Formula & Symmetry & System & Theory & Remark & Result \\
\hline
Ag₃Cu₃N₂ & P4̄m2 & Pb_Ag (site 2 of 2), substitution level 1/12 & DFT (LDA) & - & computed energy separation between the highest filled and lowest empty states 0.000 eV \\
Ga2AlAsSb2 & P3m1 & neutral Al-on-As antisite, 24-atom cell & DFT (LDA) & - & computed energy separation between the highest filled and lowest empty states 0.000 eV \\
Al6C3N2 & R-3m & neutral C vacancy (4-fold site), 33-atom cell & DFT-HSE06 & - & computed energy separation between the highest filled and lowest empty states 0.036 eV; maximum site-projected spin moment 0.065 μB \\
SnCSi₆ & P4̄2m & In_Si (next to 4 Si), 16.7% In substitution & DFT-PBE & - & computed energy separation between the highest filled and lowest empty states 0.000 eV \\
trigonal Te & P3221 & under +1% of biaxial strain in the (0001) plane & DFT-PBE & - & computed energy separation between the highest filled and lowest empty states 0.111 eV \\
MoSi2-type FeAl2 & I4/mmm & Ga substituting for Al, 1 in 18 & DFT-PBEsol & - & computed energy separation between the highest filled and lowest empty states 0.000 eV \\
Cd4ZnS2Te3 & Cm & neutral S-on-Te antisite (next to 3 Cd and 1 Zn), 30-atom cell & optB86b-vdW & - & computed energy separation between the highest filled and lowest empty states 0.039 eV \\
ordered Sn₀.₂Ge₀.₄Si₀.₄ & Cm & - & DFT (LDA) & - & computed energy separation between the highest filled and lowest empty states 0.000 eV \\
cinnabar HgTe & P3₁21 & I_Te, substitution level 1/12 & DFT-PBEsol & - & computed energy separation between the highest filled and lowest empty states 0.000 eV \\
WMoS₃Se & P3m1 & Bi_Mo, 25% Bi substitution & DFT (LDA) & - & computed energy separation between the highest filled and lowest empty states 0.000 eV \\
In2AlP3 & P3m1 & Hg substituting for In (site 2 of 2), 25% Hg & DFT (LDA) & - & computed energy separation between the highest filled and lowest empty states 0.000 eV \\
SiSn & P3m1 & neutral Sn vacancy (site 1 of 3), 24-atom cell & r²SCANh & doubtful: the moment doesn't fit the electron count, so bands are partly filled on this k-mesh & computed energy separation between the highest filled and lowest empty states 0.000 eV; total magnetic moment per cell 1 μB; maximum site-projected spin moment 0.187 μB \\
CdHg3Zn2Te6 & P3m1 & - & AM05 & - & computed energy separation between the highest filled and lowest empty states 0.100 eV \\
Se & P3121 & neutral Se vacancy, under -1% of biaxial strain in the (0001) plane, 27-atom cell & PBE+D3(BJ) & - & computed energy separation between the highest filled and lowest empty states 0.000 eV \\
InGaSe2 & R3m & Pb substituting for Ga, 25% Pb & PBE+D3(BJ) & - & computed energy separation between the highest filled and lowest empty states 0.000 eV \\
PdP₂ & C2/c & Si_P, 12.5% Si substitution & optB86b-vdW & - & computed energy separation between the highest filled and lowest empty states 0.000 eV \\